Simulation summary

| Crystal | Symmetry | System | Functional | Remark | Result |
|---|---|---|---|---|---|
| Pd2SrGe2 | I4/mmm, No. 139 | Pt-for-Pd substitution, substituted fraction x = 1/10 | vdW-DF-cx | - | density of electronic states g(E) within roughly 0.4 eV on either side of the Fermi level 0.533 states/eV per atom |
| W3TaS8 | P-6m2, No. 187 | Sb-for-S substitution (site 1 of 4), 4.17% Sb substitution | PBE+D3(BJ) | doubtful | density of electronic states g(E) within roughly 0.4 eV on either side of the Fermi level 0.291 states/eV per atom |
| AlAuFeMn | F-43m, No. 216 | Cu-for-Au substitution, substituted fraction x = 1/8 | DFT-r2SCAN | - | density of electronic states g(E) within roughly 0.4 eV on either side of the Fermi level 0.507 states/eV per atom; spin polarisation near the Fermi level 5.84 %; total spin moment m_s of the cell 40.4 μ_B; largest local magnetic moment (spin contribution) 3.448 μ_B |
| Mo2W3 | I4/mmm, No. 139 | - | DFT-PBE | doubtful | density of electronic states g(E) within roughly 0.4 eV on either side of the Fermi level 0.522 states/eV per atom |
| PbGe | P3m1 | Ag substituting for Pb (site 1 of 3), 1 in 12 | DFT-PBE | - | density of electronic states g(E) within roughly 0.4 eV on either side of the Fermi level 0.410 states/eV per atom |
| MoWSi4 | C2/m, No. 12 | - | DFT-PBE | - | density of electronic states g(E) within roughly 0.4 eV on either side of the Fermi level 0.132 states/eV per atom; polycrystalline shear modulus in the Voigt-Reuss-Hill approximation 184.9 GPa; Hill-averaged Young's modulus 429.7 GPa; ν_H 0.162; longitudinal wave velocity of the polycrystalline aggregate 7.588 km s⁻¹; S-wave velocity of the polycrystalline material 4.820 km s⁻¹ |
| InZr2C MAX phase | - | B-for-C substitution, substituted fraction x = 1/8 | DFT-PBEsol | - | density of electronic states g(E) within roughly 0.4 eV on either side of the Fermi level 0.380 states/eV per atom |
| TaTiSi4 | Amm2, No. 38 | Ge-for-Si substitution (site 4 of 4), 8.33% Ge substitution | DFT-r2SCAN | - | density of electronic states g(E) within roughly 0.4 eV on either side of the Fermi level 0.400 states/eV per atom |